KBiZrTiO₆ (Cm)
functional: MACE-MPA-0 (machine-learned potential)
volume: 18 Å³ per atom